{"formula": "MoSiC2", "sg": "P63mc", "xc": "DFT-PBE", "volume [Å³/atom]": 11.7}